Calculated properties

DFT (r2SCAN) run on hexagonal europium aluminum vanadium sulfide Eu3AlVS7 (space group #173) finished: magnetisation = 0.91 T, spin polarisation at Fermi level = 100 %
r2SCAN+rVV10 shifted to the HSE06 gap run on monoclinic rubidium calcium plutonium chloride RbCa2PuCl8 (space group #10) finished: refractive index at 589 nm (at 23° from c) = 1.61, refractive index at 589 nm (along b) = 1.64, refractive index at 589 nm (at 23° from a) = 1.64